With PET-OMAD-S (machine-learned potential), we obtain for Si3C2Ge (Imm2) a Debye temperature (elastic) of 738.1 K.
With PBE, we obtain for ordered In0.75Al0.25Sb (Cm) a Debye temperature (elastic) of 205.6 K.
With PET-OMat-S+D3(BJ) (machine-learned potential), we obtain for ordered Al0.5In0.5N (P-4m2) a Debye temperature (elastic) of 539.4 K.
Calculations on Ga1 In1 S3 (R3c) with PBEsol yield a Debye temperature (elastic) of 297.7 K.
Calculations on CuAu-I Al0.5Ga0.5As with PBEsol yield a Debye temperature (elastic) of 351.1 K.
Calculations on NaLiTaNbO6 (R3) with MACE-MPA-0 (machine-learned potential) yield a Debye temperature (elastic) of 460.6 K.
With PET-OMat-S (machine-learned potential), we obtain for Ga4AlSb5 (Imm2) a Debye temperature (elastic) of 257.2 K.
Calculations on Cd4SeS3 (P-43m) with PET-OMAD-S+D3(BJ) (machine-learned potential) yield a Debye temperature (elastic) of 193.3 K.
With SevenNet-0 (machine-learned potential), we obtain for Sc2AlGaO6 (R3) a Debye temperature (elastic) of 642.3 K.
With PET-OMAD-S+D3(BJ) (machine-learned potential), we obtain for ordered CdSe0.5S0.5 (P-4m2) a Debye temperature (elastic) of 182.9 K.
Calculations on ordered Cd0.5Zn0.5GeO3 (R3) with PBE yield a Debye temperature (elastic) of 393.6 K.
With MACE-MPA-0 (machine-learned potential), we obtain for As1 Cr1 In1 O6 (P312) a Debye temperature (elastic) of 535.5 K.
With PBE, we obtain for In2 N1 P1 (P-4m2) a Debye temperature (elastic) of 309.5 K.
Calculations on zinc-blende SiGe (F-43m) with PET-MAD-S 1.6 (machine-learned potential) yield a Debye temperature (elastic) of 414.7 K.
With PBE+D3(BJ), we obtain for ordered CdTe0.75Se0.25 (P-43m) a Debye temperature (elastic) of 152.3 K.
Calculations on Hf1 O8 Sn1 Zn4 (F-43m) with PBE yield a Debye temperature (elastic) of 385.1 K.
Calculations on In3 P1 Sb2 (Imm2) with SevenNet-0 (machine-learned potential) yield a Debye temperature (elastic) of 161.8 K.
With PET-OMAD-S (machine-learned potential), we obtain for As1 In3 P1 Sb1 (Cm) a Debye temperature (elastic) of 227.7 K.
Calculations on Cd1 O2 Pd1 (Pmna) with PBEsol yield a Debye temperature (elastic) of 220.7 K.
Calculations on ordered Al0.5Ga0.5P0.75As0.25 (Amm2) with r²SCAN yield a Debye temperature (elastic) of 455.2 K.
Calculations on Cl1 N1 Ti2 (P-3m1) with PBEsol yield a Debye temperature (elastic) of 554.4 K.
Calculations on Na2HF (P4/mmm) with rev-vdW-DF2 yield a Debye temperature (elastic) of 496.5 K.
With PBE, we obtain for ordered In0.6Al0.4As0.4Sb0.6 (Imm2) a Debye temperature (elastic) of 235.9 K.
Calculations on Hf1 Li1 Na1 O6 W1 (R3) with PET-OMat-S (machine-learned potential) yield a Debye temperature (elastic) of 487.6 K.